the gas-phase reaction MoCl3(NMe2)2 → MoCl2(NMe2)2 + Cl was studied in r²SCAN-D4//PBE0-D3(BJ) (remark: a ground state's spin is unsure; the program warned about an electronic state), where its bond dissociation enthalpy at 298 K equals 315.2 kJ/mol.
the gas-phase reaction Mg(acac)2(SMe2) → Mg(acac)2 + Me2S (acac: acetylacetonato) was studied in CCSD(T)//PBE0-D3(BJ) (remark: not checked against measurements), where its bond dissociation enthalpy at 298 K equals 35.5 kJ/mol.
the gas-phase reaction Ti(nPr)(OMe)3 → Ti(OMe)3 + nPr was studied in CCSD(T)//PBE0-D3(BJ), where its bond dissociation enthalpy at 298 K equals 233.0 kJ/mol.
the gas-phase reaction InMe3(CO) → InMe3 + CO was studied in ωB97M-V//PBE0-D3(BJ) (remark: this method missed its lab check), where its bond dissociation enthalpy at 298 K equals 15.9 kJ/mol, its Gibbs energy of reaction at 298 K and 1 bar equals -21 kJ/mol, its Gibbs energy of reaction at 500 K and 1 bar equals -48 kJ/mol and its Gibbs energy of reaction at 700 K and 1 bar equals -74 kJ/mol.
the gas-phase reaction TaF4(OtBu) → TaF4 + OtBu was studied in ωB97M-V//PBE0-D3(BJ) (remark: not checked against measurements), where its bond dissociation enthalpy at 298 K equals 452.2 kJ/mol, its Gibbs energy of reaction at 298 K and 1 bar equals 398 kJ/mol, its Gibbs energy of reaction at 500 K and 1 bar equals 359 kJ/mol and its Gibbs energy of reaction at 700 K and 1 bar equals 319 kJ/mol.
the gas-phase reaction HfF → Hf + F was studied in ωB97M-V//PBE0-D3(BJ) (remark: not checked against measurements; spin-orbit coupling is treated only roughly), where its bond dissociation enthalpy at 298 K equals 646.2 kJ/mol, its Gibbs energy of reaction at 298 K and 1 bar equals 616 kJ/mol, its Gibbs energy of reaction at 500 K and 1 bar equals 595 kJ/mol and its Gibbs energy of reaction at 700 K and 1 bar equals 574 kJ/mol.
Within PBE0-D3(BJ), the gas-phase reaction SnCl3(OiPr) → SnCl3 + OiPr (remark: not checked against measurements) is found to have a bond dissociation enthalpy at 298 K of 289.5 kJ/mol and a reaction entropy at 298 K and 1 bar of 181 J/(mol K).
Within ωB97M-V//PBE0-D3(BJ), the gas-phase reaction P(SiMe3)3 → P(SiMe3)2 + SiMe3 is found to have a bond dissociation enthalpy at 298 K of 340.2 kJ/mol, a Gibbs energy of reaction at 298 K and 1 bar of 277 kJ/mol, a Gibbs energy of reaction at 500 K and 1 bar of 233 kJ/mol and a Gibbs energy of reaction at 700 K and 1 bar of 191 kJ/mol.
the gas-phase reaction Sr(OEt)2 → Sr(OEt) + OEt was studied in ωB97M-V//PBE0-D3(BJ) (remark: not checked against measurements), where its bond dissociation enthalpy at 298 K equals 379.7 kJ/mol, its Gibbs energy of reaction at 298 K and 1 bar equals 334 kJ/mol, its Gibbs energy of reaction at 500 K and 1 bar equals 300 kJ/mol and its Gibbs energy of reaction at 700 K and 1 bar equals 266 kJ/mol.
Within ωB97M(2)//PBE0-D3(BJ), the gas-phase reaction Pt(CO)3(PH3) → Pt(CO)2(PH3) + CO (remark: not checked against measurements) is found to have a bond dissociation enthalpy at 298 K of 68.2 kJ/mol.
Within ωB97M-V//PBE0-D3(BJ), the gas-phase reaction BMe3(OMe2) → BMe3 + Me2O (remark: this method missed its lab check) is found to have a bond dissociation enthalpy at 298 K of 21.2 kJ/mol, a Gibbs energy of reaction at 298 K and 1 bar of -31 kJ/mol, a Gibbs energy of reaction at 500 K and 1 bar of -64 kJ/mol and a Gibbs energy of reaction at 700 K and 1 bar of -96 kJ/mol.
the gas-phase reaction GaFCl2 → GaCl2 + F was studied in r²SCAN-D4//PBE0-D3(BJ) (remark: not checked against measurements), where its bond dissociation enthalpy at 298 K equals 497.5 kJ/mol.
Within r²SCAN-D4//PBE0-D3(BJ), the gas-phase reaction SeMe(OSiMe3) → SeMe + OSiMe3 (remark: not checked against measurements) is found to have a bond dissociation enthalpy at 298 K of 255.4 kJ/mol.
the gas-phase reaction Ru(EtCp)Me(CO)2 → RuMe(CO)2 + EtCp was studied in ωB97M-V//PBE0-D3(BJ) (remark: not checked against measurements; unsure, as CCSD(T) disagrees), where its bond dissociation enthalpy at 298 K equals 412.6 kJ/mol, its Gibbs energy of reaction at 298 K and 1 bar equals 344 kJ/mol, its Gibbs energy of reaction at 500 K and 1 bar equals 297 kJ/mol and its Gibbs energy of reaction at 700 K and 1 bar equals 251 kJ/mol.
Within r²SCAN-D4//PBE0-D3(BJ), the gas-phase reaction NbO(NH2)3 → NbO(NH2)2 + NH2 (remark: not checked against measurements) is found to have a bond dissociation enthalpy at 298 K of 381.1 kJ/mol.
the gas-phase reaction NbF4(NCO) → NbF4 + NCO was studied in ωB97M-V//PBE0-D3(BJ) (remark: not checked against measurements), where its bond dissociation enthalpy at 298 K equals 362.7 kJ/mol, its Gibbs energy of reaction at 298 K and 1 bar equals 313 kJ/mol, its Gibbs energy of reaction at 500 K and 1 bar equals 277 kJ/mol and its Gibbs energy of reaction at 700 K and 1 bar equals 241 kJ/mol.
Within r²SCAN-D4//PBE0-D3(BJ), the gas-phase reaction SnF4(NCMe) → SnF4 + MeCN (NCMe: acetonitrile) (remark: not checked against measurements) is found to have a bond dissociation enthalpy at 298 K of 75.7 kJ/mol.
Within r²SCAN-D4//PBE0-D3(BJ), the gas-phase reaction Mn(tfac)2 → Mn(tfac) + tfac (tfac: trifluoroacetylacetonato) (remark: not checked against measurements) is found to have a bond dissociation enthalpy at 298 K of 441.3 kJ/mol.
Within r²SCAN-D4//PBE0-D3(BJ), the gas-phase reaction WF5(NEtMe) → WF5 + NEtMe (remark: not checked against measurements) is found to have a bond dissociation enthalpy at 298 K of 314.4 kJ/mol.
the gas-phase reaction Ga(OtBu)3 → Ga(OtBu)2 + OtBu was studied in ωB97M-V//PBE0-D3(BJ) (remark: not checked against measurements), where its bond dissociation enthalpy at 298 K equals 381.8 kJ/mol, its Gibbs energy of reaction at 298 K and 1 bar equals 319 kJ/mol, its Gibbs energy of reaction at 500 K and 1 bar equals 274 kJ/mol and its Gibbs energy of reaction at 700 K and 1 bar equals 229 kJ/mol.
the gas-phase reaction MoCl2(OH)3 → MoCl(OH)3 + Cl was studied in ωB97M(2)//PBE0-D3(BJ), where its bond dissociation enthalpy at 298 K equals 267.6 kJ/mol.
the gas-phase reaction Mg(acac)2(AsH3) → Mg(acac)2 + AsH3 (acac: acetylacetonato) was studied in PBE0-D3(BJ) (remark: not checked against measurements; a ligand is only loosely held), where its bond dissociation enthalpy at 298 K equals 12.5 kJ/mol and its reaction entropy at 298 K and 1 bar equals 109 J/(mol K).
Within ωB97M-V//PBE0-D3(BJ), the gas-phase reaction AlH2(CF3) → AlH2 + CF3 (remark: not checked against measurements) is found to have a bond dissociation enthalpy at 298 K of 344.0 kJ/mol, a Gibbs energy of reaction at 298 K and 1 bar of 302 kJ/mol, a Gibbs energy of reaction at 500 K and 1 bar of 272 kJ/mol and a Gibbs energy of reaction at 700 K and 1 bar of 243 kJ/mol.
the gas-phase reaction Bi(SH)3 → Bi(SH)2 + SH was studied in r²SCAN-D4//PBE0-D3(BJ) (remark: not checked against measurements), where its bond dissociation enthalpy at 298 K equals 222.1 kJ/mol.